Crystal	Space group	System	Functional	Remark	Result
Pt5Ge	C2/m	-	GGA-PBEsol	-	avg. 1NN shell distance (Pt site) 2.822 Å
Li2YGaTe4	I-4	-	HSE	-	calculated minimum direct band gap 2.519 eV
ScHfC<sub>2</sub>	P6<sub>3</sub>/mmc, #194	-	GGA-PBEsol	-	single-crystal elastic constant C33 266.0 GPa; single-crystal elastic constant C44 156.9 GPa; isotropic Poisson ratio (VRH) 0.265; polycrystalline longitudinal elastic wave velocity v<sub>l</sub> 6.440 km/s; v<sub>t</sub> (polycrystal) 3.643 km/s; Debye temperature from elastic constants 522.4 K
Hf<sub>2</sub>InN	R-3m, #166	-	rev-vdW-DF2	without LO-TO splitting	ω<sub>max</sub>(Γ) 531 cm-1
CaVO<sub>3</sub>	R3c, #161	lattice parameters set to CaNbO<sub>3</sub> values	HSE	-	magnetic moment per atom 0.2 μB/atom
CsCl-type cobalt monosilicide	-	[001] axis strained uniaxially by -0.5%	r²SCAN	-	lowest q = 0 optical phonon frequency ν<sub>opt</sub> (minus sign if imaginary) 292.1 cm-1
La<sub>3</sub>AlS	Pm-3m, #221	-	r²SCAN	without LO-TO splitting	ω<sub>max</sub>(Γ) 360 cm-1
RbNaMg<sub>2</sub>P<sub>2</sub>	P4mm, #99	-	GGA-PBEsol	without LO-TO splitting	ω<sub>max</sub>(Γ) 347 cm-1
Sr4SSe3	R-3m	-	GGA-PBEsol	without LO-TO splitting	ω<sub>max</sub>(Γ) 237 cm-1
Ir3Au	R-3m	+2% biaxial strain in the (0001) plane, other dimensions held	r²SCAN	without LO-TO splitting	ω<sub>max</sub>(Γ) 191 cm-1
Ge5SSe2Te2	I4mm	-	CAM-B3LYP+SOC	-	volume 26 Å³ per atom
Rb<sub>2</sub>NaInBr<sub>4</sub>	P2/m, #10	-	GGA-PBEsol	-	calculated band-gap energy 2.7 eV